Computed values

Task: estimate the r2SCAN meta-GGA result for B33 HfNi.
Answer: average volume per atom 16.0 Å3/atom

Q: What does r2SCAN meta-GGA give for Gd2Cu2Tl (space group Cmmm)?
A: The average volume per atom is 22.0 Å3/atom.

Task: estimate the r2SCAN meta-GGA result for Sr2Pt3AuSn4 (space group P-4m2).
Answer: average volume per atom 23.6 Å3/atom

Task: estimate the r2SCAN meta-GGA result for Cs4PtS (space group P4/mmm).
Answer: average volume per atom 44.9 Å3/atom

Q: What does r²SCAN+U give for BaScCr2O8 (space group P-3m1)?
A: The average volume per atom is 16.0 Å3/atom.

Q: What does r2SCAN meta-GGA give for Na4(O2)F5 (space group C2/m)?
A: The average volume per atom is 12.2 Å3/atom.

Task: estimate the r2SCAN meta-GGA result for Al3O3(PO4) (space group R3m).
Answer: average volume per atom 10.1 Å3/atom

Task: estimate the r2SCAN meta-GGA result for NiPt3 (space group P4/mmm).
Answer: average volume per atom 14.2 Å3/atom

Q: What does r²SCAN+rVV10 give for Sr2ScPaS6 (space group P21/c)?
A: The average volume per atom is 24.5 Å3/atom.

Task: estimate the r²SCAN+rVV10 result for C16H28N2O5S (space group P1).
Answer: average volume per atom 8.5 Å3/atom

Q: What does r²SCAN+rVV10 give for CaLaSbTe (space group R3m)?
A: The average volume per atom is 33.8 Å3/atom.

Q: What does r2SCAN meta-GGA give for Y3CoPt (space group P21/c)?
A: The average volume per atom is 23.4 Å3/atom.